* K2BaSnTe4 [I-42m]: r²SCAN+rVV10 calculated band gap 1.12 eV
* Ac1 F6 Y1 [P-6, hexagonal]: r2SCAN calculated band gap 8.28 eV
* In(SeO4)(OH) [P-1]: r2SCAN calculated band gap 3.47 eV
* Al2 Cl2 O5 Sr3 [I4/mmm, tetragonal]: r²SCAN+rVV10 calculated band gap 4.40 eV
* cubic perovskite SrSiO3: HSE06 calculated band gap 4.73 eV
* cubic perovskite RbPaO3: r2SCAN calculated band gap 3.40 eV
* PbPt2O6 [P-31m]: HSE06 calculated band gap 2.74 eV
* Ag1 Ba1 F1 S1 [P4/nmm, tetragonal]: HSE06 calculated band gap 2.52 eV
* HfCl2 [R-3m]: HSE06+D3 calculated band gap 1.35 eV
* Pa3 Sb1 [Pm-3m, cubic]: PBE calculated band gap 0.00 eV
* Ca3Zr2Ta2N8 [C2/m]: r2SCAN calculated band gap 1.32 eV
* LaLu7Ir8 [P4/mmm]: r2SCAN calculated band gap 0.00 eV
* Tl2Cu2GeS4 [P2/c]: DD-r²SCANH with spin-orbit coupling calculated band gap 1.27 eV
* Eu2 F2 Te1 [I4/mmm, tetragonal]: r2SCAN calculated band gap 0.50 eV
* Cl6 In1 K1 Mg2 [P4/mmm, tetragonal]: evGW0 calculated band gap 6.87 eV
* Cl1 O1 Y1 [P4/nmm, tetragonal]: HSE06+D3 calculated band gap 6.38 eV